[PET-MAD-S 1.6 (machine-learned potential)] Ba4Sr [I4/m], (100) surface, 16.2 Å film: surface energy = 0.36 J/m2
[DFT-PBE] Pd [Fm-3m], (110) surface, 8.4 Å film: surface energy = 1.68 J/m2; vs lab value: Pd (fcc, Fm-3m): mean surface energy 2.1 J/m²
[DFT-PBE] rock-salt ScN [Fm-3m], (110) surface, 4.7 Å film (remark: doubtful: it includes the strain energy of another functional's geometry): surface energy = 3.00 J/m2
[DFT-r2SCAN] monoclinic NiCu intermetallic [C2/m], (110) surface, 4.7 Å film (remark: doubtful: it includes the strain energy of another functional's geometry): surface energy = 2.27 J/m2
[DFT-PBE] (100) MoPt2-type Ni2V surface, 6.2 Å film (remark: doubtful: it includes the strain energy of another functional's geometry): surface energy = 2.84 J/m2
[MEAM (force field)] cubic MnCo3 intermetallic [Pm-3m], (111) surface, 3.9 Å film: surface energy = 1.72 J/m2
[DFT-r2SCAN] (100) tetragonal thorium cobalt silicide ThCoSi3 surface [I4mm], 10.3 Å film: surface energy = 1.40 J/m2
[DFT-PBE] GaBSb2 [R3m], (11-20) surface, 4.1 Å film: surface energy = 0.34 J/m2